Calculated properties

Crystal & Symmetry & Case & Theory & Remark & Result \\
\hline
amorphous In-Ga-Zn-O (In:Ga:Zn = 1:3:2) & - & O atom (bonded to 1 In and 2 Ga; 2.85 Å from the defect) at an O vacancy holding one H (charge +1; as H on metal; the missing O was bonded to 3 Ga; nearest metals Ga at 1.8 Å, Ga at 1.8 Å, Ga at 3.3 Å, Ga at 3.4 Å and Ga at 3.4 Å) & r²SCAN & not checked against measurements; a learned potential made the glass; without the cell's charged background, about 0.2 eV higher per unit of positive charge; with the core hole its sign may differ & initial-state contribution to the O 1s binding energy shift from the average over O atoms in the defect-free film 0.10 eV; initial-state ΔBE(O 1s) vs. the same atom without the defect -0.35 eV \\
zinc-blende SiGe & F-43m & Mn on Si's site, an ordered alloy, charge 0, spin 3/2, about C3v symmetry, nucleus: Si with 4 Ge at 2.37 to 2.40 Å, 4.01 Å from the atom with the most spin, mean of 3 alike & r2SCAN on HSE06 geometries & may be spin-contaminated; sensitive to the k-mesh; the isotropic part lacks core polarization & ²⁹Si isotropic hyperfine coupling constant -9.08 MHz; anisotropic HF interaction constant b for ²⁹Si (defined by A∥ = a + 2b) -0.95 MHz \\